PET-MAD-S 1.6 (machine-learned potential) predicts that Cu₆Au₂Ag₇ (R3, no. 146) has a volume of 16.4 Å³/atom.

PET-OMat-S (machine-learned potential) predicts that Cu substituting for Fe (next to 8 Fe) in D03 Fe3Ga (Fm-3m) (1 in 24) has a substitution energy of 0.50 eV.

HSE06 gives the (001) surface of BaMgO2 (Pnma) (12.0 Å film) (remark: doubtful: it includes the strain energy of another functional's geometry) a surface energy of 0.85 J/m2.

HSE06 predicts that a neutral missing Ga atom (5-fold site) in Ga₃ZnAu₄Y₂ (P4̄m2, no. 115) (30-atom supercell) has a density of states within about 0.4 eV of the Fermi level of 0.408 states/eV per atom.

MS-PBEl gives Mo substituting for Cr (9-fold site) in Cr5B2P (Fmmm) (1 in 20) a density of states within about 0.4 eV of the Fermi level of 0.895 states/eV per atom.

r²SCAN gives Ag on the Cu site in Cu₂SrSi₂ (I4/mmm, no. 139) (1 of 10 replaced) a density of states within about 0.4 eV of the Fermi level of 0.317 states/eV per atom.

r²SCAN gives P on the N site in Ti₄C₃N (Pm3̄m, no. 221) (1 of 4 replaced) a lattice constant a of 4.358 Å, a mean distance from the doped site to its 6 nearest neighbours of 2.309 Å and a change in volume per atom of 3.633 %.

GGA-PBEsol gives a neutral O vacancy (site 4 of 5) in KNdW2O8 (C2/m) (24-atom cell) a theoretical widest gap near the Fermi level of 2.263 eV and a theoretical gap between filled and empty levels of 0.123 eV.

GGA-PBEsol predicts that Cu on the Ni site (site 2 of 4) in Ni₇Pd (P4/mmm, no. 123) (14.3% Cu doping) has a lattice constant a of 2.527 Å, a lattice constant c of 13.87 Å, a mean distance from the doped site to its 12 nearest neighbours of 2.497 Å and a change in volume per atom of 0.901 %.

PET-OMat-S (machine-learned potential) predicts that W₂NbSi₆ (I4/mmm, no. 139) has an energy of formation of -0.37 eV/atom.

r2SCAN+rVV10 gives a (110)-oriented surface of NiRuSc₂ (Fm3̄m, no. 225) (8.9 Å thick layer) a work function of 4.05 eV.

vdW-DF-C09 predicts that a neutral missing La atom in Pd₂LaO₄ (I4₁/a, no. 88) (28-atom supercell, referenced to the pure elements) (remark: doubtful: it includes the strain energy of another functional's geometry) has a defect formation energy of 12.27 eV.